Simulation summary

r2SCAN run on gallium zinc oxide (amorphous, 2 Ga per 1 Zn), O atom (of a hydroxyl; neighbours Ga at 1.87 Å (which has 5 O), Ga at 1.98 Å (5 O); H at 0.980 Å; 0.98 Å from the defect) at interstitial H (charge +1; as a hydroxyl; nearest metals Ga at 2.4 Å, Zn at 2.5 Å, Ga at 2.6 Å, Ga at 3.0 Å and Ga at 3.1 Å) (remark: such values missed their lab check; a learned potential made the glass) finished: ¹⁷O quadrupole coupling C_Q (eQV_zz/h) = 7.24 MHz, electric field gradient asymmetry parameter = 0.53
r2SCAN run on amorphous Ga-Zn oxide (Ga:Zn = 1:5), O atom (bonded to 4 Zn; 3.25 Å from the defect) at an O vacancy holding one H (charge -1; as H on metal; the missing O was bonded to 4 Zn; nearest metals Zn at 1.6 Å, Zn at 1.8 Å, Zn at 2.1 Å, Zn at 2.3 Å and Zn at 3.1 Å) (remark: such values missed their lab check; a learned potential made the glass; it may ionize in a larger cell; metals trap two of the electrons, and in HSE06 such forms are almost never as stable as charge +1) finished: ¹⁷O quadrupole coupling C_Q (eQV_zz/h) = 2.32 MHz, electric field gradient asymmetry parameter = 0.50
r2SCAN run on indium gallium oxide (amorphous, 2 In per 1 Ga), O atom (bonded to 2 In and 1 Ga; to 2 In and 2 Ga without the defect; 3.26 Å from the defect) at two interstitial H from a split H2 (charge 0; as one H on metal and a hydroxyl; the metals nearest to either H are In at 1.7 Å, Ga at 2.5 Å, In at 2.7 Å, In at 2.8 Å and In at 3.0 Å) (remark: such values missed their lab check; a learned potential made the glass; the sign means little, as η is near 1) finished: ¹⁷O quadrupole coupling C_Q (eQV_zz/h) = 2.65 MHz, electric field gradient asymmetry parameter = 0.99
r2SCAN run on a-In–Ga–Zn–O with cation ratio In:Ga:Zn = 3:2:1, O atom (bonded to 1 In and 2 Ga; 3.73 Å from the defect) at an O vacancy (charge +2; the missing O was bonded to 1 In and 2 Ga; nearest metals In at 2.2 Å, Ga at 2.4 Å, Ga at 3.2 Å, In at 3.7 Å and Ga at 3.8 Å) (remark: such values missed their lab check; a learned potential made the glass) finished: ¹⁷O quadrupole coupling C_Q (eQV_zz/h) = 5.81 MHz, electric field gradient asymmetry parameter = 0.15
LAK on r2SCAN geometries run on amorphous In-Ga-Zn oxide (In:Ga:Zn = 1:2:1), O atom (bonded to 1 In and 2 Ga; 3.56 Å from the defect) at an O vacancy holding one H (charge +1; as H on metal; the missing O was bonded to 1 In, 1 Ga and 1 Zn; nearest metals Zn at 2.0 Å, Ga at 2.0 Å, In at 2.9 Å, Ga at 3.1 Å and Ga at 3.2 Å) (remark: such values missed their lab check; a learned potential made the glass) finished: ¹⁷O quadrupole coupling C_Q (eQV_zz/h) = 4.33 MHz
LAK on r2SCAN geometries run on a-In–Ga–Zn–O with cation ratio In:Ga:Zn = 3:1:1, O atom (bonded to 1 In and 2 Ga; 3.72 Å from the defect) at interstitial H (charge -1; as a hydroxyl; nearest metals Zn at 2.3 Å, In at 2.5 Å, Zn at 2.5 Å, In at 2.7 Å and In at 3.0 Å) (remark: such values missed their lab check; a learned potential made the glass; metals trap two of the electrons, and in HSE06 such forms are almost never as stable as charge +1) finished: ¹⁷O quadrupole coupling C_Q (eQV_zz/h) = 4.66 MHz
r2SCAN run on gallium zinc oxide (amorphous, 5 Ga per 1 Zn), O atom (bonded to 2 Ga and 1 Zn; 3.18 Å from the defect) at an O vacancy holding one H (charge +1; as H on metal; the missing O was bonded to 3 Ga; nearest metals Ga at 1.6 Å, Ga at 1.9 Å, Ga at 3.0 Å, Ga at 3.2 Å and Ga at 3.6 Å) (remark: such values missed their lab check; a learned potential made the glass; includes a lasting rearrangement of the glass; the sign means little, as η is near 1) finished: ¹⁷O quadrupole coupling C_Q (eQV_zz/h) = 5.60 MHz, electric field gradient asymmetry parameter = 0.96
r2SCAN run on indium gallium oxide (amorphous, 1 In per 2 Ga), O atom (bonded to 1 In and 2 Ga; 2.94 Å from the defect) at an O vacancy with two H 3.5 and 4.1 Å away (charge 0; as two H on metals; the missing O was bonded to 1 In and 2 Ga; the metals nearest to the vacant site are Ga at 2.0 Å, In at 2.0 Å, Ga at 2.3 Å, In at 3.0 Å and In at 3.5 Å) (remark: such values missed their lab check; a learned potential made the glass) finished: ¹⁷O quadrupole coupling C_Q (eQV_zz/h) = 5.67 MHz, electric field gradient asymmetry parameter = 0.29